We ran transition-state theory on optB88-vdW//r²SCAN+rVV10 on the reaction [C4H9O3P]H* + MoO2Cl2 → [C4H9O3P]MoOCl2(OH)* at a full inhibitor layer of butylphosphonic acid (bound by BuPO3H2 → PC4H10O3* + ½ H2; 5.4 per nm²), less one molecule per cell, on bare W(110) (1.48 nm² cell, gas at 10 Pa) (remark: not checked against measurements; from a constrained structure, not a true saddle; its electronic state is in doubt; other bonds change too; the reference layer relaxed to a lower form; the top may be a constrained point on the way into the layer; with estimated vibrations) and found that its log10 of the reverse rate constant in s⁻¹ at 400 °C is 2.1.
We ran transition-state theory on optB88-vdW//r²SCAN+rVV10 on the reaction [C2H3O2]* + Hf(MeCp)2Me(OMe) → Me* + [C2H3O2]Hf(MeCp)2(OMe)* (Hf(MeCp)2Me(OMe) = methoxo(methyl)bis(methylcyclopentadienyl)hafnium) at a full inhibitor layer of acetic acid (bound by AcOH → C2H3O2* + ½ H2; 6.7 per nm²) on clean copper (111) surface (1.48 nm² cell, gas at 10 Pa) (remark: not checked against measurements; a higher saddle may lie on the way; a product has no bond to the surface, and might desorb; an unconfirmed saddle; with estimated vibrations) and found that its log10 of the reverse rate constant in s⁻¹ at 250 °C is -14.7.
We ran transition-state theory on optB88-vdW//r²SCAN+rVV10 on the reaction MoO2Cl2 → MoOCl2* + O* at a full inhibitor layer of pyrrole (bound by pyrrole → C4H4N* + ½ H2; 4.6 per nm²) on bare Mo(110) (1.54 nm² cell, gas at 10 Pa) (remark: not checked against measurements; from a constrained structure, not a true saddle; includes a rearrangement of the surface; the inhibitors move aside, over an unknown barrier; the top may be a constrained point on the way into the layer; with estimated vibrations) and found that its log10 of the reverse rate constant in s⁻¹ at 400 °C is 3.4.
When the reaction [C4H9O3P]H* + MoOCl4 → [C4H9O3P]MoOCl3* + HCl at a full inhibitor layer of butylphosphonic acid (bound by BuPO3H2 → PC4H10O3* + ½ H2; 5.6 per nm²), less one molecule per cell, on pristine (100) surface of TiN (1.78 nm² cell, gas at 10 Pa) is calculated with transition-state theory on rev-vdW-DF2//r²SCAN+rVV10 (remark: not checked against measurements; each molecule is taken to wait as the bound ion; with estimated vibrations), the log10 of the reverse rate constant in s⁻¹ at 400 °C is 3.5 and the log10 of the reactive sticking probability at 400 °C is -9.1.
We ran transition-state theory on r²SCAN+rVV10 on the reaction O-[C3H9Si]* + Mo(NtBu)2(NMe2)2 → O-Mo(NtBu)2(NMe2)* + [C3H9Si]NMe2 (Mo(NtBu)2(NMe2)2 = bis(tert-butylimido)bis(dimethylamido)molybdenum) at a full inhibitor layer of (dimethylamino)trimethylsilane (bound by SiMe3(NMe2) + H* → SiC3H9* + C2H7N; 2.7 per nm²) on a-Al2O3 slab with 7.2 surface OH per nm² (1.11 nm² cell, gas at 10 Pa) (remark: not checked against measurements; one patch of a glass that a learned potential made; the slab has a lower form; with estimated vibrations) and found that its log10 of the reverse rate constant in s⁻¹ at 250 °C is 4.4 and its log10 of the reactive sticking probability at 250 °C is -23.4.
When the reaction MoCl5 → MoCl4* + Cl* at a full inhibitor layer of 3-hexyne (bound by hexyne → C6H9* + ½ H2; 3.2 per nm²) on clean ruthenium (0001) surface (1.57 nm² cell, gas at 10 Pa) is calculated with transition-state theory on optB88-vdW//r²SCAN+rVV10 (remark: not checked against measurements; a product has no bond to the surface, and might desorb; an unconfirmed saddle; each molecule is taken to wait as the bound ion; with estimated vibrations), the log10 of the reverse rate constant in s⁻¹ at 400 °C is 6.7.
When the reaction O-H* + Ru(EtCp)2 → O-Ru(EtCp)* + EtCpH (Ru(EtCp)2 = bis(ethylcyclopentadienyl)ruthenium) at a full inhibitor layer of acetylacetone (enol) (bound by Hacac + OH* → C5H7O2* + H2O; 3.3 per nm²) on a-HfO2 slab with 6.7 surface OH per nm² (1.19 nm² cell, gas at 10 Pa) is calculated with transition-state theory on optB88-vdW//r²SCAN+rVV10 (remark: not checked against measurements; a higher saddle may lie on the way; a surface atom is drawn up, over an unknown barrier; an unconfirmed saddle; one patch of a glass that a learned potential made; with estimated vibrations), the log10 of the reverse rate constant in s⁻¹ at 250 °C is 8.8 and the log10 of the reactive sticking probability at 250 °C is -35.1.
We ran transition-state theory on r²SCAN+rVV10 on the reaction O-H* + CoCp2 → O-Co(C5H5)* + CpH (CoCp2 = bis(cyclopentadienyl)cobalt) at a full inhibitor layer of (dimethylamino)trimethylsilane (bound by SiMe3(NMe2) + H* → SiC3H9* + C2H7N; 2.8 per nm²) on a-SiO2 slab with 4.1 surface OH per nm² (1.45 nm² cell, gas at 10 Pa) (remark: not checked against measurements; a higher saddle may lie on the way; a spectator ligand has slipped on or left its metal; from a constrained structure, not a true saddle; one patch of a glass that a learned potential made; the slab has a lower form; with estimated vibrations) and found that its log10 of the reverse rate constant in s⁻¹ at 250 °C is 11.7.